{"formula": "yttrium oxide", "sg": "R-3c", "case": "(0001)-oriented surface, 10.1 Å thick", "xc": "PBE", "conduction band minimum below the vacuum level [eV]": 1.2, "experimental value": "Y2O3 (Ia-3): electron affinity = 1.84 eV"}
{"formula": "ZrO2", "sg": "Pca21", "case": "(100) surface, 7.8 Å film", "xc": "HSE06@PBE", "conduction band minimum below the vacuum level [eV]": 3.0, "experimental value": "ZrO2 (phase not stated): electron affinity = 2.5 eV"}
{"formula": "ordered Cd0.5Hg0.5S0.75Se0.25", "sg": "P3m1", "case": "(11-20)-oriented surface, 4.3 Å thick", "xc": "PBEsol", "conduction band minimum below the vacuum level [eV]": 3.9}
{"formula": "NaCl-type strontium sulfide", "case": "(110)-oriented surface, 12.9 Å thick", "xc": "PBE0@PBE", "conduction band minimum below the vacuum level [eV]": 1.4}
{"formula": "HT-clinoenstatite magnesium metasilicate", "case": "(001)-oriented surface, 7.4 Å thick", "xc": "PBE", "conduction band minimum below the vacuum level [eV]": 3.3}
{"formula": "Al2InGa3Sb6 (aluminum indium gallium antimonide)", "sg": "P31m", "case": "(10-10)-oriented surface, 19.7 Å thick", "xc": "r2SCAN", "conduction band minimum below the vacuum level [eV]": 3.9}
{"formula": "ordered In0.25Ga0.75Se", "case": "ultrathin sheet", "xc": "PBEsol+D3", "remark": "doubtful", "conduction band minimum below the vacuum level [eV]": 3.9}
{"formula": "ordered PbS0.8Se0.2", "sg": "C2/m", "case": "(100)-oriented surface, 12.3 Å thick", "xc": "HSE06@PBE", "conduction band minimum below the vacuum level [eV]": 3.7}
{"formula": "alpha-TiCl3", "sg": "R-3", "case": "sheet, 1 layer", "xc": "r2SCAN+rVV10", "conduction band minimum below the vacuum level [eV]": 5.3}
{"formula": "Al2 C1 S1", "sg": "R3m", "case": "(11-20)-oriented surface, 6.8 Å thick", "xc": "PBE", "conduction band minimum below the vacuum level [eV]": 4.0}
{"formula": "ordered InAs0.5Sb0.5", "sg": "P3m1", "case": "(11-20)-oriented surface, 6.8 Å thick", "xc": "HSEsol", "conduction band minimum below the vacuum level [eV]": 4.2}
{"formula": "Cs2CuNbSe4", "sg": "Fddd", "case": "(100) surface, 5.7 Å film", "xc": "PBE", "conduction band minimum below the vacuum level [eV]": 3.6}